First-principles data

a-SiO2 with an OH site density of 4.1 sites/nm², tetrakis(dimethylamido)titanium adsorbed on a full inhibitor layer of acetic acid (bound by AcOH + OH* → C2H3O2* + H2O; 3.4 per nm²), 1.45 nm² cell; optB88-vdW//r²SCAN+rVV10 (remark: not checked against measurements; one patch of a glass that a learned potential made; the slab has a lower form); E_ads of the molecule (negative = bound) -0.98 eV
a-Al2O3 with an OH site density of 7.2 sites/nm², Mo(C6H6)2 adsorbed on a full inhibitor layer of acetylacetone (enol) (bound by Hacac + OH* → C5H7O2* + H2O; 3.6 per nm²), 1.11 nm² cell; r²SCAN+rVV10 (remark: not checked against measurements; a structure isn't fully relaxed; one patch of a glass that a learned potential made; the slab has a lower form); E_ads of the molecule (negative = bound) -0.68 eV